DFT results

## V(SH)S (P21/m)
r2SCAN+rVV10 results
net moment: 0.00 μB/atom

## CuSeO4 (C2221)
r²SCAN results
net moment: 0.17 μB/atom

## Ni₃In₂Te₂ (R3̄m, rhombohedral)
r²SCAN results
net moment: 0.05 μB/atom

## LiPdCl₄ (P1̄, triclinic)
r2SCAN+rVV10 results
net moment: 0.00 μB/atom